DFT results

DFT (r2SCAN) predicts that BaTi2As2O (P4/mmm, tetragonal) has an elastic constant (C11) of 171 GPa, an elastic constant (C12) of 92.6 GPa, an elastic constant (C13) of 37.6 GPa, an elastic constant (C33) of 98.8 GPa, an elastic constant (C44) of 29.0 GPa and an elastic constant (C66) of 74.8 GPa.